Simulation summary

- TlVO3 in Pbcm: r2SCANh theoretical E_gap 3.78 eV
- triclinic Na8TeSeO10 in P1: DFT (PBEsol) theoretical E_gap 1.44 eV
- trigonal Si3Sn2C in P321: HSE06@PBE theoretical E_gap 1.02 eV
- cubic BAs in F-43m, (110) surface, 6.7 Å thick film: DFT (PBEsol) theoretical E_gap 0.36 eV [measured: BAs (cubic, F-43m): band gap 2.1 eV (single crystal, (110) face, approximate, interior of cleaved surface, p-type, possible tip-induced band bending, scanning tunnelling spectroscopy)]